compound; symmetry; case; functional; remark; result
Zr2Be17; R-3m; neutral vacancy on the beryllium sublattice (12-fold site), supercell of 38 atoms; r2SCAN+SOC; -; average DOS within approximately ±0.4 eV of the Fermi level 0.181 states/eV per atom
AlPd2Y; P63/mmc; nickel substituting for aluminum, substituted fraction x = 1/8; r2SCAN+rVV10; -; average DOS within approximately ±0.4 eV of the Fermi level 0.517 states/eV per atom
KV3Sb5; P6/mmm; -; LAK; -; average DOS within approximately ±0.4 eV of the Fermi level 0.544 states/eV per atom
CuCo2Si2; P4/mbm; -; AM05; -; average DOS within approximately ±0.4 eV of the Fermi level 0.343 states/eV per atom
NbPd2Al; P4/mmm; Hg substituting for Al, 1 in 8; r2SCAN+SOC; doubtful: the average over energy may be far from the value at the Fermi level itself, and can even change the other way; average DOS within approximately ±0.4 eV of the Fermi level 0.585 states/eV per atom
Zr2Al4C5; R-3m; gold substituting for zirconium, substituted fraction x = 1/8; r2SCAN; -; average DOS within approximately ±0.4 eV of the Fermi level 0.197 states/eV per atom
TaFe2Pb3O9; P-3m1; -; HSE06; -; "average DOS within approximately ±0.4 eV of the Fermi level 0.094 states/eV per atom; spin polarization around the Fermi energy 99.37 %; largest on-site spin moment 3.960 μ_B"
Rh3Mg3Ge; R-3m; neutral vacancy on the germanium sublattice, supercell of 28 atoms; r2SCAN; -; average DOS within approximately ±0.4 eV of the Fermi level 0.283 states/eV per atom
Pd5Pt; C2/m; neutral nitrogen interstitial defect, supercell of 36 atoms; BEEF-vdW; -; average DOS within approximately ±0.4 eV of the Fermi level 1.511 states/eV per atom
Hf4S4SeTe3; P3m1; -; MS1; -; average DOS within approximately ±0.4 eV of the Fermi level 0.238 states/eV per atom
PbSi3; P-4m2; -; r2SCAN; -; average DOS within approximately ±0.4 eV of the Fermi level 0.052 states/eV per atom
C14 Laves phase Cr2Ti; -; -; PBEsol; -; average DOS within approximately ±0.4 eV of the Fermi level 0.753 states/eV per atom
MoTaN; P4/nmm; -; HISS; -; average DOS within approximately ±0.4 eV of the Fermi level 0.199 states/eV per atom
AlFe2Hf; P4/mmm; neutral hafnium antisite on the aluminum site, supercell of 32 atoms; r2SCAN; -; "average DOS within approximately ±0.4 eV of the Fermi level 0.589 states/eV per atom; spin polarization around the Fermi energy -37.31 %; largest on-site spin moment 1.172 μ_B"
Ge6Si5C3; Cm; neutral C vacancy (next to 1 Ge and 3 Si), 28-atom cell; HISS; -; average DOS within approximately ±0.4 eV of the Fermi level 0.087 states/eV per atom
Pt5Rh7; C2/m; gold substituting for platinum (next to 3 Pt and 9 Rh), 6.67% Au doping; HSE06; -; average DOS within approximately ±0.4 eV of the Fermi level 1.068 states/eV per atom
AlMo4W2Ti; R-3m; iron substituting for molybdenum (next to 1 Al, 3 Ti and 4 W), substituted fraction x = 1/16; r2SCAN; -; average DOS within approximately ±0.4 eV of the Fermi level 0.763 states/eV per atom
BiSb2GaTe6; Cm; neutral vacancy on the tellurium sublattice (site 5 of 6), supercell of 30 atoms; HISS; doubtful: the average over energy may be far from the value at the Fermi level itself, and can even change the other way; average DOS within approximately ±0.4 eV of the Fermi level 0.120 states/eV per atom
CsRb3KNaAs2; P3m1; -; PBEsol; -; "average DOS within approximately ±0.4 eV of the Fermi level 0.601 states/eV per atom; Rb4KNaAs2–Cs4KNaAs2 mixing energy (P-6m2 endmembers as reference) 2.924 meV/atom"
D019 trinickel aluminide; -; neutral vacancy on the nickel sublattice, supercell of 24 atoms; HSE12; -; "average DOS within approximately ±0.4 eV of the Fermi level 0.223 states/eV per atom; spin polarization around the Fermi energy 14.27 %; largest on-site spin moment 0.838 μ_B"
Mo3Ge4Si2; C2/m; -; PBEsol; -; average DOS within approximately ±0.4 eV of the Fermi level 0.203 states/eV per atom
anticotunnite magnesium silicide; -; germanium substituting for silicon, substituted fraction x = 1/16; PBEsol; -; average DOS within approximately ±0.4 eV of the Fermi level 0.229 states/eV per atom
Y3Sc3RhPbSi; P-6; -; r2SCAN; doubtful: the average over energy may be far from the value at the Fermi level itself, and can even change the other way; average DOS within approximately ±0.4 eV of the Fermi level 1.004 states/eV per atom
PtNi4U; R3m; -; rVV10; -; "average DOS within approximately ±0.4 eV of the Fermi level 1.488 states/eV per atom; UPt5–UNi5 mixing energy (F-43m endmembers as reference) 7.424 meV/atom"